First-principles data

According to DLPNO-CCSD(T)/CBS//B3LYP-D4 plus ωB97M-V/SMD solvation with no outer waters, the inner-sphere complexation of [Zn(H2O)6]²⁺ with Cl⁻ in water to give [ZnCl(H2O)5]⁺ and H2O (remark: the same calculation in ωB97M-V/SMD missed its lab check; the method's mean absolute error on like measurements is 9.5 log units) has a lg K for complex formation at 25 °C of 9.1.